Computed values

* AlGa3P4 in P-43m, rhenium substituting for gallium, an ordered alloy: r2SCAN (remark: the spin is unsure) local magnetic moment on the Re atom in charge state -1, within its PAW sphere 0.42 μ_B